DFT results

Crystal & Space group & Case & Method & Remark & Result & experiment \\
\hline
ordered MgS0.6Te0.4(100) slab & I-4m2 & film 8.6 angstroms in thickness & DFT-HSE06 & - & ionization energy 6.0 eV & - \\
ordered GaTe0.25Se0.75 & P3m1 & point defect Bi_Te, 1/4 substitution & r2SCAN+D3(BJ) & doubtful: the moment doesn't fit the electron count, so bands are partly filled on this k-mesh & net spin moment of the cell 0.556 μB; largest spin moment on one atom 0.213 μB & - \\
rock-salt NaCl & Fm-3m & - & PBEsol+D3(BJ) & - & bulk modulus 30 GPa & bulk modulus 24.3 GPa \\
PtCuAl4 & I422 & point defect Ag_Pt, 1/4 substitution & DFT-PBEsol & - & density of states within about 0.4 eV of the Fermi level 0.360 states/eV per atom & - \\
InAl5N6 & Cm & point defect Mg_Al (site 5 of 5), 1/15 substitution & PBE+D3 & - & net spin moment of the cell 0.928 μB; largest spin moment on one atom 0.174 μB & - \\
Bi2AlGaO6 & R3 & - & PBE+D3(BJ) & - & mean electron effective mass 0.52 m_e & - \\
IrPtO4 & Cmmm & - & DFT-PBE & - & density of states within about 0.2 eV of the Fermi level 0.696 states/eV per atom & - \\
W2Mo(110) slab & C2/m & film 9.0 angstroms in thickness & DFT-PBE & - & surface energy 3.6 J/m2 & - \\
WSSe & R3m & atomically thin sheet, 4-layer slab & PET-OMAD-S+D3(BJ) (machine-learned potential) & - & cleavage energy 1.0 J/m2 & - \\
YLaSb2Te2 & P4mm & neutral point defect Te_i, periodic cell with 24 atoms & DFT-PBE & doubtful & density of states within about 0.4 eV of the Fermi level 0.269 states/eV per atom & - \\
wurtzite Si0.5Ge0.5(11-20) slab & - & 11.9 Å layer with hydrogen surface passivation & HSE06@PBE & - & electron affinity 3.1 eV & - \\
Ta4C3 & R3m & - & DFT-PBE & - & density of states within about 0.4 eV of the Fermi level 0.301 states/eV per atom & - \\
Hf3S5Te & - & atomically thin sheet & DFT-r2SCAN & - & electron affinity 4.9 eV & - \\
RhCo & P-6m2 & neutral point defect Rh_Co, 36-atom simulation cell, +2% equibiaxial strain parallel to (0001) & DFT-PBEsol & - & density of states within about 0.4 eV of the Fermi level 1.272 states/eV per atom; spin polarisation near the Fermi level -5.09 %; net spin moment of the cell 40.83 μB; largest spin moment on one atom 1.946 μB & - \\
Al7P3Sb2As2 & P1 & - & DFT-PBE & - & formation energy -0.4 eV/atom & - \\
Ca4Cl5F3 & P-43m & - & DFT (LDA) & doubtful: the cell and its end members may not have kept one structure & energy of mixing from CaF2 and CaCl2 in the Fm-3m structure 212.5 meV/atom & - \\